Computed values

According to mBEEF, NiTa2V3 (R-3m, no. 166) (remark: doubtful: it includes the strain energy of another functional's geometry) has an E_f of -0.13 eV atom⁻¹.
At the PET-OMat-S (machine-learned potential) level, CoIrNi4Cu2 (I4/mmm) shows an E_f of 0.02 eV atom⁻¹.
According to HSE06, ScHfP2 (I41/amd) (remark: doubtful: it includes the strain energy of another functional's geometry) has an E_f of -1.57 eV atom⁻¹.
According to r2SCAN+rVV10, AlN5Sc2Y2 (R-3m, no. 166) has an E_f of -1.89 eV atom⁻¹.
At the PBEsol+D3(BJ) level, Al5AsSb4 (I-4, no. 82) (remark: doubtful: it includes the strain energy of another functional's geometry) shows an E_f of -0.09 eV atom⁻¹.
According to LAK, AlN6Sc5 (P-3m1, no. 164) (remark: doubtful: it includes the strain energy of another functional's geometry) has an E_f of -1.93 eV atom⁻¹.
According to LDA, Ba2S4Sn (P2_1/m, no. 11) (remark: doubtful: it includes the strain energy of another functional's geometry) has an E_f of -1.53 eV atom⁻¹.
According to HSE06, AgLu2AsSe2 (I-4m2) has an E_f of -1.20 eV atom⁻¹.
According to PET-OMAD-S (machine-learned potential), Ag2AsLiTe4 (I-4, no. 82) has an E_f of -0.08 eV atom⁻¹.
According to HSE06, HgMgP4Sn2 (I-4, no. 82) has an E_f of -0.20 eV atom⁻¹.
According to HSE06, Cs2MgI4 (I4/mmm) has an E_f of -1.54 eV atom⁻¹.
According to LDA, CsCO3 (R-3c) has an E_f of -1.59 eV atom⁻¹.
At the r2SCAN level, As2RhRuSr (I-4m2, no. 119) shows an E_f of -0.87 eV atom⁻¹.
According to HSE06, GaRhTiZn (I-4m2, no. 119) has an E_f of -0.64 eV atom⁻¹.
According to PET-OMAD-S (machine-learned potential), Ca4LaSe6Y (C2/m, no. 12) has an E_f of -1.96 eV atom⁻¹.
At the r2SCAN level, InKSe (Cmcm, no. 63) shows an E_f of -0.68 eV atom⁻¹.